Relaxed structures from a DFT study of these cases, among others:
- a bilayer of BiTeBr (Te-Bi-Br from the bottom) on BiTeBr (Br-Bi-Te from the bottom) in AcB CbA stacking; sites lettered from the bottom, anions in capitals
- a bilayer of BiTeBr (Te-Bi-Br from the bottom) on BiTeBr (Br-Bi-Te from the bottom) in AcB AcB stacking; sites lettered from the bottom, anions in capitals
- a bilayer of BiTeBr (Te-Bi-Br from the bottom) on BiTeBr (Br-Bi-Te from the bottom) midway between AcB CbA and AcB AcB stacking; sites lettered from the bottom, anions in capitals
- a bilayer of BiTeBr (Te-Bi-Br from the bottom) on BiTeBr (Br-Bi-Te from the bottom) in AcB BaC stacking; sites lettered from the bottom, anions in capitals
- a bilayer of BiTeBr (Te-Bi-Br from the bottom) on BiTeBr (Br-Bi-Te from the bottom) sliding from AcB CbA to AcB AcB stacking; sites lettered from the bottom, anions in capitals
- a bilayer of BiTeBr (Te-Bi-Br from the bottom) on BiTeBr (Br-Bi-Te from the bottom) with its upper layer shifted 1/6 of the cell's long diagonal from AcB BaC stacking; sites lettered from the bottom, anions in capitals
- a bilayer of BiTeBr (Te-Bi-Br from the bottom) on BiTeBr (Br-Bi-Te from the bottom) with its upper layer shifted 5/12 of the cell's long diagonal from AcB BaC stacking; sites lettered from the bottom, anions in capitals
- a bilayer of BiTeBr (Te-Bi-Br from the bottom) on BiTeBr (Br-Bi-Te from the bottom) with its upper layer shifted 7/12 of the cell's long diagonal from AcB BaC stacking; sites lettered from the bottom, anions in capitals

They can include metastable forms, forms that only their symmetry keeps from distorting, and reference structures, such as a clean host or a free molecule. Many lattices were held, and may come from another functional.

A free-standing sheet (2 Bi, 2 Br and 2 Te atoms), relaxed in r2SCAN+rVV10:
6
Lattice="3.7034 -2.1382 0 3.7034 2.1382 0 0 0 25" pbc="T T F"
Br 4.938 0 6.866
Bi 2.469 0 8.693
Te 0 0 10.452
Te 0 0 14.548
Bi 4.938 0 16.307
Br 2.469 0 18.134

A free-standing sheet (2 Bi, 2 Br and 2 Te atoms), relaxed in r2SCAN+rVV10 with the layers' lateral shift held:
6
Lattice="3.7034 -2.1382 0 3.7034 2.1382 0 0 0 25" pbc="T T F"
Br 4.941 0 7.02
Bi 2.471 0 8.847
Te 7.402 0 10.606
Te 1.239 0 14.394
Bi 6.171 0 16.153
Br 3.701 0 17.98

A free-standing sheet (2 Bi, 2 Br and 2 Te atoms), relaxed in r2SCAN+rVV10:
6
Lattice="3.7034 -2.1382 0 3.7034 2.1382 0 0 0 25" pbc="T T F"
Br 4.938 0 7.227
Bi 2.469 0 9.053
Te 0 0 10.813
Te 2.469 0 14.187
Bi 0 0 15.947
Br 4.938 0 17.773

A free-standing sheet (2 Bi, 2 Br and 2 Te atoms), relaxed in r2SCAN+rVV10 with the layers' lateral shift held:
6
Lattice="3.7034 -2.1382 0 3.7034 2.1382 0 0 0 25" pbc="T T F"
Br 4.933 0 7.195
Bi 2.473 0 9.021
Te 0.001 0 10.782
Te 3.085 0 14.218
Bi 0.614 0 15.979
Br 5.56 0 17.805

A free-standing sheet (2 Bi, 2 Br and 2 Te atoms), relaxed in r2SCAN+rVV10 with the layers' lateral shift held:
6
Lattice="3.7034 -2.1382 0 3.7034 2.1382 0 0 0 25" pbc="T T F"
Br 4.93 0 7.188
Bi 2.477 0 9.014
Te -0.001 0 10.774
Te 3.704 0 14.226
Bi 1.226 0 15.986
Br 6.18 0 17.812

A free-standing sheet (2 Bi, 2 Br and 2 Te atoms), relaxed in r2SCAN+rVV10 with the layers' lateral shift held:
6
Lattice="3.7034 -2.1382 0 3.7034 2.1382 0 0 0 25" pbc="T T F"
Br 4.933 0 7.242
Bi 2.477 0 9.067
Te 7.404 0 10.827
Te 4.324 0 14.173
Bi 1.844 0 15.933
Br 6.795 0 17.758

A free-standing sheet (2 Bi, 2 Br and 2 Te atoms), relaxed in r2SCAN+rVV10:
6
Lattice="3.7034 -2.1382 0 3.7034 2.1382 0 0 0 25" pbc="T T F"
Br 4.938 0 7.299
Bi 2.469 0 9.124
Te 0 0 10.884
Te 4.938 0 14.116
Bi 2.469 0 15.876
Br 0 0 17.701

A free-standing sheet (2 Bi, 2 Br and 2 Te atoms), relaxed in r2SCAN+rVV10 with the layers' lateral shift held:
6
Lattice="3.7034 -2.1382 0 3.7034 2.1382 0 0 0 25" pbc="T T F"
Br 4.94 0 7.025
Bi 2.463 0 8.851
Te 0.004 0 10.611
Te 6.168 0 14.389
Bi 3.71 0 16.149
Br 1.232 0 17.975

A free-standing sheet (2 Bi, 2 Br and 2 Te atoms), relaxed in rev-vdW-DF2:
6
Lattice="3.7058 -2.1395 0 3.7058 2.1395 0 0 0 25" pbc="T T F"
Br 4.941 0 6.891
Bi 2.471 0 8.731
Te 0 0 10.514
Te 0 0 14.486
Bi 4.941 0 16.269
Br 2.471 0 18.109

A free-standing sheet (2 Bi, 2 Br and 2 Te atoms), relaxed in rev-vdW-DF2 with the layers' lateral shift held:
6
Lattice="3.7058 -2.1395 0 3.7058 2.1395 0 0 0 25" pbc="T T F"
Br 4.944 0 7.039
Bi 2.472 0 8.88
Te 7.407 0 10.663
Te 1.239 0 14.337
Bi 6.175 0 16.12
Br 3.703 0 17.961

A free-standing sheet (2 Bi, 2 Br and 2 Te atoms), relaxed in rev-vdW-DF2:
6
Lattice="3.7058 -2.1395 0 3.7058 2.1395 0 0 0 25" pbc="T T F"
Br 4.941 0 7.251
Bi 2.471 0 9.091
Te 0 0 10.875
Te 2.471 0 14.125
Bi 0 0 15.909
Br 4.941 0 17.749

A free-standing sheet (2 Bi, 2 Br and 2 Te atoms), relaxed in rev-vdW-DF2 with the layers' lateral shift held:
6
Lattice="3.7058 -2.1395 0 3.7058 2.1395 0 0 0 25" pbc="T T F"
Br 4.935 0 7.226
Bi 2.475 0 9.066
Te 0.001 0 10.85
Te 3.087 0 14.15
Bi 0.613 0 15.934
Br 5.564 0 17.774

A free-standing sheet (2 Bi, 2 Br and 2 Te atoms), relaxed in rev-vdW-DF2 with the layers' lateral shift held:
6
Lattice="3.7058 -2.1395 0 3.7058 2.1395 0 0 0 25" pbc="T T F"
Br 4.933 0 7.222
Bi 2.48 0 9.062
Te 7.411 0 10.846
Te 3.707 0 14.154
Bi 1.226 0 15.938
Br 6.185 0 17.778

A free-standing sheet (2 Bi, 2 Br and 2 Te atoms), relaxed in rev-vdW-DF2 with the layers' lateral shift held:
6
Lattice="3.7058 -2.1395 0 3.7058 2.1395 0 0 0 25" pbc="T T F"
Br 4.934 0 7.287
Bi 2.481 0 9.127
Te 7.408 0 10.911
Te 4.327 0 14.089
Bi 1.842 0 15.873
Br 6.801 0 17.713

A free-standing sheet (2 Bi, 2 Br and 2 Te atoms), relaxed in rev-vdW-DF2:
6
Lattice="3.7058 -2.1395 0 3.7058 2.1395 0 0 0 25" pbc="T T F"
Br 4.941 0 7.356
Bi 2.471 0 9.196
Te 0 0 10.98
Te 4.941 0 14.02
Bi 2.471 0 15.804
Br 0 0 17.644

A free-standing sheet (2 Bi, 2 Br and 2 Te atoms), relaxed in rev-vdW-DF2 with the layers' lateral shift held:
6
Lattice="3.7058 -2.1395 0 3.7058 2.1395 0 0 0 25" pbc="T T F"
Br 4.943 0 7.048
Bi 2.464 0 8.889
Te 0.004 0 10.672
Te 6.172 0 14.328
Bi 3.713 0 16.111
Br 1.233 0 17.952

A free-standing sheet (2 Bi, 2 Br and 2 Te atoms), relaxed in optB86b-vdW:
6
Lattice="3.6939 -2.1327 0 3.6939 2.1327 0 0 0 25" pbc="T T F"
Br 4.925 0 6.887
Bi 2.463 0 8.731
Te 0 0 10.518
Te 0 0 14.482
Bi 4.925 0 16.269
Br 2.463 0 18.113

A free-standing sheet (2 Bi, 2 Br and 2 Te atoms), relaxed in optB86b-vdW with the layers' lateral shift held:
6
Lattice="3.6939 -2.1327 0 3.6939 2.1327 0 0 0 25" pbc="T T F"
Br 4.928 0 7.036
Bi 2.464 0 8.88
Te 7.383 0 10.666
Te 1.236 0 14.334
Bi 6.155 0 16.12
Br 3.691 0 17.964

A free-standing sheet (2 Bi, 2 Br and 2 Te atoms), relaxed in optB86b-vdW:
6
Lattice="3.6939 -2.1327 0 3.6939 2.1327 0 0 0 25" pbc="T T F"
Br 4.925 0 7.248
Bi 2.463 0 9.091
Te 0 0 10.879
Te 2.463 0 14.121
Bi 0 0 15.909
Br 4.925 0 17.752

A free-standing sheet (2 Bi, 2 Br and 2 Te atoms), relaxed in optB86b-vdW with the layers' lateral shift held:
6
Lattice="3.6939 -2.1327 0 3.6939 2.1327 0 0 0 25" pbc="T T F"
Br 4.919 0 7.221
Bi 2.467 0 9.065
Te 0.001 0 10.852
Te 3.077 0 14.148
Bi 0.611 0 15.935
Br 5.547 0 17.779

A free-standing sheet (2 Bi, 2 Br and 2 Te atoms), relaxed in optB86b-vdW with the layers' lateral shift held:
6
Lattice="3.6939 -2.1327 0 3.6939 2.1327 0 0 0 25" pbc="T T F"
Br 4.917 0 7.216
Bi 2.472 0 9.059
Te 7.387 0 10.846
Te 3.695 0 14.154
Bi 1.222 0 15.941
Br 6.165 0 17.784

A free-standing sheet (2 Bi, 2 Br and 2 Te atoms), relaxed in optB86b-vdW with the layers' lateral shift held:
6
Lattice="3.6939 -2.1327 0 3.6939 2.1327 0 0 0 25" pbc="T T F"
Br 4.918 0 7.279
Bi 2.473 0 9.122
Te 7.384 0 10.909
Te 4.313 0 14.091
Bi 1.837 0 15.878
Br 6.779 0 17.721

A free-standing sheet (2 Bi, 2 Br and 2 Te atoms), relaxed in optB86b-vdW:
6
Lattice="3.6939 -2.1327 0 3.6939 2.1327 0 0 0 25" pbc="T T F"
Br 4.925 0 7.348
Bi 2.463 0 9.191
Te 0 0 10.979
Te 4.925 0 14.021
Bi 2.463 0 15.809
Br 0 0 17.652

A free-standing sheet (2 Bi, 2 Br and 2 Te atoms), relaxed in optB86b-vdW with the layers' lateral shift held:
6
Lattice="3.6939 -2.1327 0 3.6939 2.1327 0 0 0 25" pbc="T T F"
Br 4.927 0 7.044
Bi 2.456 0 8.887
Te 0.005 0 10.674
Te 6.152 0 14.326
Bi 3.701 0 16.113
Br 1.229 0 17.956

A free-standing sheet (2 Bi, 2 Br and 2 Te atoms), relaxed in LDA:
6
Lattice="3.6467 -2.1054 0 3.6467 2.1054 0 0 0 25" pbc="T T F"
Br 4.862 0 7.018
Bi 2.431 0 8.811
Te 0 0 10.575
Te 0 0 14.425
Bi 4.862 0 16.189
Br 2.431 0 17.982

A free-standing sheet (2 Bi, 2 Br and 2 Te atoms), relaxed in LDA with the layers' lateral shift held:
6
Lattice="3.6467 -2.1054 0 3.6467 2.1054 0 0 0 25" pbc="T T F"
Br 4.864 0 7.169
Bi 2.432 0 8.961
Te 7.291 0 10.727
Te 1.218 0 14.273
Bi 6.077 0 16.039
Br 3.645 0 17.831

A free-standing sheet (2 Bi, 2 Br and 2 Te atoms), relaxed in LDA:
6
Lattice="3.6467 -2.1054 0 3.6467 2.1054 0 0 0 25" pbc="T T F"
Br 4.862 0 7.395
Bi 2.431 0 9.187
Te 0 0 10.956
Te 2.431 0 14.044
Bi 0 0 15.813
Br 4.862 0 17.605

A free-standing sheet (2 Bi, 2 Br and 2 Te atoms), relaxed in LDA with the layers' lateral shift held:
6
Lattice="3.6467 -2.1054 0 3.6467 2.1054 0 0 0 25" pbc="T T F"
Br 4.856 0 7.371
Bi 2.436 0 9.163
Te 0.001 0 10.932
Te 3.038 0 14.068
Bi 0.602 0 15.837
Br 5.476 0 17.629

A free-standing sheet (2 Bi, 2 Br and 2 Te atoms), relaxed in LDA with the layers' lateral shift held:
6
Lattice="3.6467 -2.1054 0 3.6467 2.1054 0 0 0 25" pbc="T T F"
Br 4.852 0 7.373
Bi 2.443 0 9.165
Te 7.292 0 10.933
Te 3.648 0 14.067
Bi 1.204 0 15.835
Br 6.088 0 17.627

A free-standing sheet (2 Bi, 2 Br and 2 Te atoms), relaxed in LDA with the layers' lateral shift held:
6
Lattice="3.6467 -2.1054 0 3.6467 2.1054 0 0 0 25" pbc="T T F"
Br 4.853 0 7.449
Bi 2.445 0 9.241
Te 7.289 0 11.01
Te 4.258 0 13.99
Bi 1.81 0 15.759
Br 6.695 0 17.551

A free-standing sheet (2 Bi, 2 Br and 2 Te atoms), relaxed in LDA:
6
Lattice="3.6467 -2.1054 0 3.6467 2.1054 0 0 0 25" pbc="T T F"
Br 4.862 0 7.524
Bi 2.431 0 9.317
Te 0 0 11.087
Te 4.862 0 13.913
Bi 2.431 0 15.683
Br 0 0 17.476

A free-standing sheet (2 Bi, 2 Br and 2 Te atoms), relaxed in LDA with the layers' lateral shift held:
6
Lattice="3.6467 -2.1054 0 3.6467 2.1054 0 0 0 25" pbc="T T F"
Br 4.866 0 7.182
Bi 2.425 0 8.974
Te 0.003 0 10.74
Te 6.075 0 14.26
Bi 3.653 0 16.026
Br 1.212 0 17.818

A free-standing sheet (2 Bi, 2 Br and 2 Te atoms), relaxed in r2SCAN+rVV10 with the layers' lateral shift held:
6
Lattice="3.7034 -2.1382 0 3.7034 2.1382 0 0 0 25" pbc="T T F"
Br 4.932 -0.001 7.112
Bi 2.476 -0.004 8.938
Te 3.703 -2.133 10.698
Te 3.704 0.53 14.302
Bi 1.228 0.538 16.062
Br 6.179 0.536 17.888
